ZrCo2 (Fd-3m): theory against experiment

### Debye temperature
| source | value | notes |
|---|---|---|
| EAM (force field) | 384.7 K | calculated |
| SevenNet-0 (machine-learned potential) | 324.5 K | calculated |
| r²SCAN | 465.2 K | calculated |
| GGA-PBEsol | 474.9 K | calculated |
| experiment | 420 K | from elastic constants |